First-principles data

aqueous H<sub>2</sub>O<sub>2</sub> with HCl oxidizing the Ge-Ge bond of the germanium model cluster Ge(GeH<sub>3</sub>)<sub>2</sub>(OH)-GeH<sub>3</sub>, microsolvated by 3 additional waters, 1 M etchant with its components preassociated, oxidation in a single step; PBE0-D3(BJ)/SMD//B3LYP-D4 (remark: this method missed its lab check); relative Gibbs energy of the pre-reactive complex (25 °C, separated reactants as zero) -1.5 kJ mol⁻¹; free-energy barrier relative to infinitely separated reactants, 2 Ge-O bonds form, Ge-Ge breaks, O-O breaks, 25 °C 127.3 kJ mol⁻¹; product-complex free energy at 25 °C, referenced to the free reactants -351.4 kJ mol⁻¹
HfO2/SiO2 on Si0.75Ge0.25(001) strained to Si, O atom (bonded to 2 Si at 1.58 to 1.74 Å with an angle of 141°; 2.7 Å from the defect's centre; 2.5 Å into the amorphous SiO2 from the Si0.75Ge0.25/SiO2 interface at the channel's upper face) at a Si dangling bond (backed by one Ge, one O and one Si) with added O (charge -1; 0.3 Å into the amorphous SiO2 from the Si0.75Ge0.25/SiO2 interface at the channel's upper face) in a stack; HSE06 ΔSCF (remark: atoms' shifts narrowly missed their lab check; one small model of the interface; the alloy is an ordered stand-in); ΔBE of O 1s (reference: mean line inside the a-SiO<sub>2</sub> on top of the channel, defect absent) -1.85 eV
bare non-crystalline HfO<sub>2</sub>, surface Hf atom (bonded to 5 O, and to O of the adsorbate; 1.8 Å below the adsorbate-free surface's top heavy atom) beside reacted acetylacetone (enol) (split into C5H7O2 (on Hf) and H (on O)), at a coverage of 0.84/nm²; PBEsol ΔSCF on r²SCAN+rVV10 geometries (remark: its lab check passed, but had no case like this; one small patch, and a learned potential made the glass; other products may be lower; less sure for a transition metal in a compound); XPS chemical shift of Hf 4f7/2 from the substrate component 0.29 eV
hydroxylated bixbyite In<sub>2</sub>O<sub>3</sub>(111) surface with a bridging OH density of 3.4 nm⁻², reaction O-Sn(iPr)(NMe2)2* + H2O → O-Sn(iPr)(NMe2)(OH)* + HNMe2 (co-reactant's ligand exchange; following O-H* + Sn(iPr)(NMe2)3 → O-Sn(iPr)(NMe2)2* + HNMe2; the grafted Sn is bonded to one O of the surface), 1.78 nm² supercell; r²SCAN+rVV10 (remark: not checked against measurements); adsorption energy before reaction, E(adsorbed) − E(separated) -0.80 eV; reaction energy from separated reactants to separated products 0.20 eV; reaction energy from separated reactants to separated products, best site found -0.17 eV; pre-desorption reaction energy, from separated reactants to adsorbed products -1.21 eV; desorption energy of the gaseous product 1.41 eV
In-Ga-O in the amorphous phase (In:Ga at. ratio 3:1), In atom (bonded to 6 O at 2.04 to 2.33 Å), undefected host, quenched structure no. 6; HSE06 on r²SCAN geometries (remark: such values missed their lab check, which had only other elements; a learned potential made the glass; the sign means little, as η is near 1); C_Q (e²qQ/h) of ¹¹⁵In 253 MHz
gaseous MoCpCl, name: chloro(cyclopentadienyl)molybdenum; G0W0@ωB97X-D3(BJ)//ωB97X-D3(BJ) (remark: not checked against measurements); binding energy of occupied level 1 counted down from the HOMO, degenerate levels counted once 6.6 eV; binding energy of occupied level 2 counted down from the HOMO, degenerate levels counted once 7.4 eV; binding energy of occupied level 3 counted down from the HOMO, degenerate levels counted once 7.5 eV; binding energy of occupied level 4 counted down from the HOMO, degenerate levels counted once 7.7 eV; binding energy of occupied level 5 counted down from the HOMO, degenerate levels counted once 10.0 eV; binding energy of occupied level 6 counted down from the HOMO, degenerate levels counted once 11.3 eV
amorphous In-Ga-Zn oxide (In:Ga:Zn = 4:1:1), Ga atom (bonded to 4 O; 3.90 Å from the defect) at an O vacancy (charge +2; the missing O was bonded to 3 In and 2 Zn; nearest metals In at 2.3 Å, Zn at 2.5 Å, In at 2.5 Å, Zn at 2.5 Å and In at 2.6 Å); HSE06 on r²SCAN geometries (remark: such values missed their lab check; a learned potential made the glass; includes a lasting rearrangement of the glass); C_Q (e²qQ/h) of ⁷¹Ga 21.7 MHz
one H2O molecule on free-standing graphene with a four-atom hole (one C and its three neighbours); rev-vdW-DF2 on r²SCAN+rVV10 geometries (remark: r2SCAN+rVV10 missed its lab check on the few such cases measured; partly strain, at r2SCAN+rVV10's lattice constant); transition-state energy E<sub>TS</sub> for crossing the membrane, relative to the free gas 3.06 eV